DFT results

W2Nb2S5Se3 [Cm], neutral Se vacancy (site 3 of 3), 24 atoms/cell by r2SCAN+rVV10 → mean outward NN displacement Δr around the defect -0.052 Å, greatest distance moved by any host atom 0.075 Å
In6NP3As2 [Cm], neutral P vacancy (site 2 of 3), 36 atoms/cell by DFT (r2SCAN) → mean outward NN displacement Δr around the defect -0.192 Å, greatest distance moved by any host atom 0.710 Å
Cs2IrPdO6 [P-3m1], neutral O vacancy, 30-atom cell by DFT (r2SCAN) (remark: not the ground state) → mean outward NN displacement Δr around the defect -0.012 Å, greatest distance moved by any host atom 0.469 Å
LaYRh4Si4 [P4/mmm], neutral Rh-on-La antisite, 40-atom cell by DFT (r2SCAN) → mean outward NN displacement Δr around the defect -0.024 Å, greatest distance moved by any host atom 0.094 Å
HgCd6S6Se [R3m], neutral S vacancy (site 1 of 6), 42 atoms/cell by DFT (PBEsol) → mean outward NN displacement Δr around the defect -0.305 Å, greatest distance moved by any host atom 0.758 Å
Zn4Rh3Mn [P4/mmm], neutral antisite Mn on the Zn sublattice (next to 8 Rh and 6 Zn), 32 atoms/cell by DFT (r2SCAN) → mean outward NN displacement Δr around the defect 0.006 Å, greatest distance moved by any host atom 0.035 Å
Rh3MnMg2 [P4/mmm], neutral Mn vacancy, 24 atoms/cell by DFT (PBEsol) → mean outward NN displacement Δr around the defect -0.115 Å, greatest distance moved by any host atom 0.126 Å
Cd3HgZn2Se6 [Cm], neutral Se vacancy (next to 1 Cd, 1 Hg and 2 Zn), 36-atom cell by hybrid DFT (HSE06) → mean outward NN displacement Δr around the defect -0.089 Å, greatest distance moved by any host atom 1.311 Å
Hg3S2F2 [I213], neutral Hg vacancy, 28 atoms/cell by hybrid DFT (HSE06) (remark: doubtful: the cell, or its vacuum, may be too small for this result) → mean outward NN displacement Δr around the defect 0.524 Å, greatest distance moved by any host atom 0.828 Å
InRhRuHf [F-43m], neutral Hf vacancy, 32 atoms/cell by DFT (r2SCAN) → mean outward NN displacement Δr around the defect 0.007 Å, greatest distance moved by any host atom 0.062 Å
GaZn3ScO6 [R3m], neutral O vacancy (site 1 of 6), 33 atoms/cell by hybrid DFT (HSE06) → mean outward NN displacement Δr around the defect -0.116 Å, greatest distance moved by any host atom 0.117 Å
Ta4NbWP6 [Imm2], neutral Nb-on-Ta antisite (site 2 of 4), 36-atom cell by DFT (r2SCAN) → mean outward NN displacement Δr around the defect 0.004 Å, greatest distance moved by any host atom 0.004 Å
WSe6ICl6 [P-1], neutral Se vacancy (site 3 of 3), 28-atom cell by r2SCAN+D3(BJ) → mean outward NN displacement Δr around the defect -0.913 Å, greatest distance moved by any host atom 1.845 Å
LiNaPo [P4/nmm], neutral antisite Na on the Li sublattice, 24 atoms/cell by DFT (r2SCAN) → mean outward NN displacement Δr around the defect 0.104 Å, greatest distance moved by any host atom 0.104 Å
ZrPbSc2O6 [Pmn21], neutral Zr vacancy, 40 atoms/cell by hybrid DFT (HSE06) → mean outward NN displacement Δr around the defect 0.517 Å, greatest distance moved by any host atom 0.915 Å
CaMgP [I4/mmm], neutral P vacancy, 30-atom cell by DFT (r2SCAN) → mean outward NN displacement Δr around the defect 0.049 Å, greatest distance moved by any host atom 0.069 Å
Pt6CrY [P4/mmm], neutral Pt vacancy (next to 8 Pt and 4 Y), 32 atoms/cell by DFT (r2SCAN) → mean outward NN displacement Δr around the defect -0.026 Å, greatest distance moved by any host atom 0.119 Å
YTi2Rh2 [I4/mmm], neutral Y vacancy, 25-atom cell by DFT (r2SCAN) → mean outward NN displacement Δr around the defect 0.002 Å, greatest distance moved by any host atom 0.119 Å
Sn3Pb4S6Se [Cm], neutral Pb vacancy (site 1 of 4), 42 atoms/cell by DFT (r2SCAN) → mean outward NN displacement Δr around the defect 0.174 Å, greatest distance moved by any host atom 0.451 Å
AlGa3InN5 [R3m], neutral N vacancy (site 3 of 5), 40 atoms/cell by DFT (r2SCAN) → mean outward NN displacement Δr around the defect -0.046 Å, greatest distance moved by any host atom 0.134 Å
Hf2WTiO8 [C2], neutral Hf vacancy, 36-atom cell by DFT (r2SCAN) → mean outward NN displacement Δr around the defect 0.168 Å, greatest distance moved by any host atom 0.427 Å
Sc2CS [R-3m], neutral S vacancy, 28 atoms/cell by DFT (r2SCAN) → mean outward NN displacement Δr around the defect 0.032 Å, greatest distance moved by any host atom 0.042 Å
B2NP [R3m], neutral antisite B on the P sublattice (site 2 of 2), 32 atoms/cell by DFT (r2SCAN) → mean outward NN displacement Δr around the defect -0.132 Å, greatest distance moved by any host atom 0.134 Å
Au3Mn2 [Fmmm], neutral Mn vacancy, 30 atoms/cell by DFT (PBEsol) → mean outward NN displacement Δr around the defect -0.070 Å, greatest distance moved by any host atom 0.232 Å